the Ga₄As₃Sb structure was studied in golden rule with model ε(q) on k·p from HSE with spin-orbit coupling, exact exchange interpolated by composition, where its direct electron Auger coefficient Cn (log10) equals -30.90 cm⁶/s.
the Ga₃InSb₄ structure was studied in golden rule with model ε(q) on k·p from HSE with spin-orbit coupling, exact exchange interpolated by composition, where its direct electron Auger coefficient Cn (log10) equals -27.51 cm⁶/s and its base-10 logarithm of the direct hole Auger coefficient equals -27.14 cm⁶/s.
the GaSb structure was studied in VASP (HSE06, coarse mesh), where its direct electron Auger coefficient Cn (log10) equals -30.21 cm⁶/s and its min(E_X, E_L) − E_Γ equals 0.182 eV.
Within golden rule with model ε(q) on k·p from HSE with spin-orbit coupling, exact exchange interpolated by composition, GaIn₃As₄ under +2% strain is found to have a direct electron Auger coefficient Cn (log10) of -26.74 cm⁶/s and a base-10 logarithm of the direct hole Auger coefficient of -27.61 cm⁶/s.